| Compound | Space group | System | Theory | Remark | Result |
|---|---|---|---|---|---|
| borosilicate glass B-O scission by H2SO4 (aqueous, cluster model B(OH)2-OSi(OH)3) | - | 3 further explicit waters, etchant at 1 mol/L, its parts already together, associative path | r²SCAN-D4/SMD//B3LYP-D4 | this method missed its lab check | G_rel of the product complex (25 °C, reference: infinitely separated reactants) 29.9 kJ/mol |
| Cu2O(100) with a bridging OH density of 5.6 nm⁻², as a model of the native oxide on Cu | - | reaction Ru(tmm)(CO)3 → Ru(tmm)(CO)2* + CO (Ru(tmm)(CO)3 = tricarbonyl(trimethylenemethane)ruthenium) at a full inhibitor layer of (dimethylamino)trimethylsilane (bound by SiMe3(NMe2) + H* → SiC3H9* + C2H7N; 2.8 per nm²), less one molecule per cell,, 1.43 nm² cell | r²SCAN+rVV10 | not checked against measurements | TS energy relative to separated reactants 0.93 eV; transition-state energy relative to the adsorbed state 1.69 eV; inhibitor-induced shift in transition-state energy (inhibited minus uninhibited surface, each at its best site) 0.46 eV; reaction energy from the separated reactants to the adsorbed products 0.62 eV; reaction energy from the separated reactants to the separated products 0.88 eV |
| gaseous BrF3 | - | name: bromine trifluoride | ωB97X-D3(BJ) | - | smallest bromine–fluorine internuclear separation (central atom to ligand) 1.722 angstrom; maximum centre-to-ligand Br–F distance 1.807 angstrom; smallest ∠(F–Br–F) 86 degrees; largest F–Br–F bond angle 171 degrees |
| regular Hf-O bond near the interface of orthorhombic Hf0.5Zr0.5O2(100) on amorphous SiO2 | - | 0.2 Å into the orthorhombic Hf0.5Zr0.5O2 from interface 1, total charge 0, reaction: among the atoms of Hf-O + H2O, a step that breaks Hf-O, O-Si and O-H and forms O-H | r²SCAN | one path at one site in one model; not checked against measurements | IS energy referenced to the separated reactants, neutral site and gas-phase H2O -1.04 eV; energy change from the isolated neutral site and gaseous H2O to the final state -0.82 eV |
| a-HfO2 (6.7 OH/nm²) | - | reaction AlMe2(OiPr) → AlMe(OiPr)* + Me* (AlMe2(OiPr) = isopropoxodimethylaluminium), 1.19 nm² cell | r²SCAN+rVV10 | not checked against measurements; one patch of a glass that a learned potential made | reaction energy from the separated reactants to the adsorbed products -2.30 eV |
| isolated Ne⁰–Zn⁰ atom pair | - | lowest electronic state found, relative to the separate atoms | scalar-relativistic r²SCAN | not checked against measurements | potential energy of interaction with the atoms 2.8 Å apart 0.072 eV; potential energy of interaction with the atoms 3 Å apart 0.035 eV |
| the aqueous cleavage of the Si-O bond of SiH2(OSiH3)-OSiH3 (a cluster model of hydrogen silsesquioxane) by water (helped by H3PO4) | - | 3 further explicit waters, etchant at 1 mol/L, associative path | PBE0-D3(BJ)/SMD//B3LYP-D4 | this method missed its lab check; the change with temperature is unreliable | log10(k_Eyring/s⁻¹) per bond at 80 °C with 1 mol/L etchant 0.7; log10(k_Eyring/s⁻¹) per bond at 160 °C with 1 mol/L etchant 1.0 |
| ZrO2 | Pca21 | S on O's site, on the 4a site with 3 Zr + 1 O neighbours at a mean 2.23 Å, with the pure elements as reservoirs | rev-vdW-DF2 with HSE06 band edges | not checked against measurements | defect formation enthalpy with the Fermi energy at midgap 4.80 eV; favored charge state for the Fermi level at the gap center 0.00 e |
| BP | #216 | four-layer hexagonal inclusion on (111), both faces together, repeated every 50 Å | HSE06 on r²SCAN geometries | not checked against measurements | calculated band gap of the unfaulted crystal 1.959 eV |
| HCl adsorption on AlN(10-10) bearing Al–OH and N–H terminations, one per top atom | - | coverage 1.08 per nm², reacted: split into Cl (unbound) and H (on O), 1 Cl-H bond opened | ωB97M-V//r²SCAN+rVV10 | not checked against measurements; the surface is metastable, as it has a lower form | reactive chemisorption energy, gas-phase reference (negative = exothermic) -0.67 eV |
| cubic GaSb | - | Mo substitutional on Ga (Mo_Ga) | r²SCAN+rVV10 | - | shortest Mo–Sb separation, defect charge +1 2.68 angstrom; off-centre displacement of the Mo atom at charge +1 0.16 angstrom; shortest Mo–Sb separation, defect charge 0 2.68 angstrom; off-centre displacement of the Mo atom at charge 0 0.04 angstrom |
| amorphous-phase Ga2O3 | - | Ga atom (neighbours O at 1.76, 1.83, 1.86 and 1.90 Å; nearest metal Ga at 2.71 Å; 3.0 Å from the defect) at an O vacancy (charge +2; the missing O was bonded to 3 Ga; nearest metals Ga at 2.1 Å, Ga at 2.4 Å, Ga at 3.0 Å, Ga at 3.2 Å and Ga at 3.5 Å) | r²SCAN | such values missed their lab check; a learned potential made the glass; the structure isn't a minimum in HSE06; includes a lasting rearrangement of the glass | ⁷¹Ga C_Q -24.8 MHz; EFG tensor asymmetry 0.28 |
| the aqueous reaction SiH(NH2)2(NHSiH3) + H3PO4 → SiH3(NH2) + P(O)(OH)2(OSiH(NH2)2) | - | undissociated molecules at 1 mol/L in pure water, no explicit solvent | LC-ωPBE-D3(BJ)/SMD//B3LYP-D4 | checked against only a few measurements | Gibbs free energy change for the reaction at 25 °C -62.2 kJ/mol |
| bare Cu(111) | - | Si atom (bonded to 2 H, and to 2 Cu of the surface) of intact adsorbed SiH2I2, coverage 1.14 per nm² | r²SCAN ΔSCF on r²SCAN+rVV10 geometries | not checked against measurements; partly dissociated, with a bond stretched by over 18%; at best metastable, as a reacted form is lower | Si 2p3/2 core-electron binding energy shift (ΔCEBE) from Si attached to 2 H and 2 I in an isolated SiH2I2 molecule after adding the work function of the surface without adsorbate -3.01 eV; Si 2p3/2 initial-state CLS (vs. Si bonded to 2 H and 2 I in gas-phase SiH2I2, adsorbate-free surface work function added) -0.34 eV; final-state (screening) part of the Si 2p3/2 shift (relative to Si bonded to 2 H and 2 I in gaseous SiH2I2, after adding the adsorbate-free surface's work function) -2.67 eV |
| *BH3 → *BH2 + *H on Rh(111) predosed with chlorine to 4.0 atoms nm⁻² | - | 1.01 nm² cell | harmonic transition-state theory on rev-vdW-DF2 | this method missed its lab check on clean surfaces' barriers | log10 of the forward rate constant in s⁻¹ at 200 °C 12.4; log10 of the forward rate constant in s⁻¹ at 300 °C 12.6; log10 of the forward rate constant in s⁻¹ at 400 °C 12.8; log10 of the reverse rate coefficient in s⁻¹ per surface site at 300 °C, for unit coverages of the reacting species 11.9 |
| the aqueous cleavage of the Si-N bond of Si(OH)3-NH2 (a cluster model of silicon nitride) by H2SO4 | - | 3 further explicit waters, etchant at 1 mol/L, its parts already together, associative path | ωB97M-V/C-PCM//B3LYP-D4 | this method missed its lab check; in ωB97M-V/SMD it lies below a neighboring minimum, so is no barrier from that side | ΔG_TS1 referenced to the separate reactants (Si–O bond making and H transfer, T = 25 °C) -35.2 kJ/mol |
| dried a-SiO2 with strained, exposed Si atoms and 1.4 free OH groups per nm² | - | Cl atom (bonded to Si of the surface) of reacted ZrCl4 (split into Cl3Zr (on O) and Cl (on Si)), coverage 0.69 per nm² | HSE06 ΔSCF on r²SCAN+rVV10 geometries | its lab check passed, but had no case like this; one small patch, and a learned potential made the glass; the surface is metastable, as it has a lower form; other products may be lower | binding energy E_b of the chlorine 2p3/2 level with respect to the vacuum level of the surface without adsorbates (calibrated to one measured line) 206.01 eV |
| gas-phase ion-pair formation e⁻ + AlH(vinyl) → Al(vinyl)⁺ + H⁻ + e⁻ | - | - | PBE0-D3(BJ)//ωB97X-D3(BJ) | not checked against measurements | thermochemical threshold E_th(0 K) 9.11 eV |
| cubic InAs | #216 | vacant As lattice site, charge +1, no free-carrier scattering, 1e20 defects/cm³ | HSE06 (partly with r²SCAN force constants) + T-matrix and Boltzmann transport | the same calculation in r2SCAN missed its lab check on dopants that give free carriers; the defect's scattering is probably a little low; a lower structure may have been missed; this charge state may not be the stable one | phonon thermal conductivity at 300 K with mean free paths limited to 20 nm by boundary scattering 2.26 W/m·K; phonon thermal conductivity at 300 K with mean free paths limited to 100 nm by boundary scattering 3.60 W/m·K; phonon thermal conductivity at 300 K with mean free paths limited to 1000 nm by boundary scattering 5.56 W/m·K |
| gas-phase dissociation MoEtCl⁻ (rearranged) → MoEt + Cl⁻ | - | - | ωB97M-V//ωB97X-D3(BJ) | not checked against measurements | 0 K dissociation energy 1.96 eV |
| ordered GeSe0.75S0.25 | #2 | Cu substitutional on Ge (Cu_Ge), an ordered alloy, on the 2i site with 1 S + 2 Se neighbours at a mean 2.53 Å, with the pure elements as reservoirs | HSE | not checked against measurements | defect formation enthalpy with the Fermi energy at midgap -0.17 eV; favored charge state for the Fermi level at the gap center -1 e; formation energy in the 0 charge state with the Fermi level at the valence band maximum 0.49 eV; formation energy in the -1 charge state with the Fermi level at the valence band maximum 0.56 eV |
| Pca2₁ HfO2 with La on 6.25% and W on 3.12% of the cation sites | - | stress-free, one quasi-random Hf29La2WO64 cell | GGA-PBEsol | not checked against measurements | unit-cell dimension a 5.259 angstrom; unit-cell dimension along the b axis 5.060 angstrom; unit-cell dimension along the c axis 5.080 angstrom |
| Ir atom inserted into amorphous Ru50Zr50 | - | relaxed from the largest voids, mean over sites | PBEsol on r²SCAN geometries | the same calculation in r2SCAN missed its lab check; a learned potential made the glass; single hops understate the barrier to diffusion | smallest single-jump activation barrier 1.22 eV |
| one Mo atom on free-standing monolayer 1H-WSe2 with two neighbouring empty Se columns | - | - | r²SCAN+rVV10 | not checked against measurements; leaving the opening costs more | E_b for penetration through the sheet, from the landing site 1.22 eV |